Calculated properties

Task: estimate the r2SCAN result for ordered LaZn1.5Hg2.5 (C2, #5).
Answer: mean atomic volume 23.4 Å³/atom

Q: What does SevenNet-0 (machine-learned potential) give for CrMoN2 (P4/mmm) (at 6 GPa)?
A: The mean atomic volume is 9.6 Å³/atom.

Task: estimate the r2SCAN result for CdGa3 (Cmmm, #65) ([010] axis strained uniaxially by +1%).
Answer: mean atomic volume 19.1 Å³/atom

Task: estimate the r2SCAN-L result for MnCrP2 (P63/mmc, #194) (remark: doubtful).
Answer: mean atomic volume 12.6 Å³/atom